{"formula": "Ca₃Mn₄Si₄", "sg": "I4/mmm, tetragonal", "xc": "DFT (r2SCAN)", "density ρ [g/cm³]": 3.54, "decomposition energy (negative if stable) [meV/atom]": -6, "cohesive energy per atom [eV/atom]": 3.94, "D(E_F) [per eV per atom]": 0.18}
{"formula": "AlHAsO₄(OH)", "sg": "Cc, monoclinic", "xc": "r2SCAN+rVV10", "density ρ [g/cm³]": 3.58, "cohesive energy per atom [eV/atom]": 4.70}
{"formula": "Y₄MgP₃", "sg": "P6₃/mmc, hexagonal", "xc": "DFT (r2SCAN)", "density ρ [g/cm³]": 3.83, "decomposition energy (negative if stable) [meV/atom]": 73, "cohesive energy per atom [eV/atom]": 4.90, "D(E_F) [per eV per atom]": 0.41}
{"formula": "scheelite-type LuAsO₄", "xc": "r2SCAN+rVV10", "density ρ [g/cm³]": 7.83, "decomposition energy (negative if stable) [meV/atom]": -236, "cohesive energy per atom [eV/atom]": 5.82}
{"formula": "Rb₂Li₂SnO₄", "sg": "P2₁/c, monoclinic", "xc": "DFT (r2SCAN)", "density ρ [g/cm³]": 4.10, "decomposition energy (negative if stable) [meV/atom]": 35, "cohesive energy per atom [eV/atom]": 3.95}
{"formula": "Li₃Ni₃MnO₈", "sg": "C2/m, monoclinic", "xc": "r2SCAN+U", "density ρ [g/cm³]": 4.67, "decomposition energy (negative if stable) [meV/atom]": 45}
{"formula": "ScSb", "sg": "P63/mmc", "case": "no spin", "measured": "ScSb (Fm-3m): cohesive energy = 774 kJ/mol, or 4.01 eV per atom (heats of formation)", "xc": "DFT-PBE", "density ρ [g/cm³]": 5.31, "cohesive energy per atom [eV/atom]": 4.35, "D(E_F) [per eV per atom]": 0.22}
{"formula": "BeNiO₃", "sg": "P6₃/m, hexagonal", "xc": "DFT (r2SCAN)", "density ρ [g/cm³]": 4.12, "decomposition energy (negative if stable) [meV/atom]": 223, "cohesive energy per atom [eV/atom]": 4.90}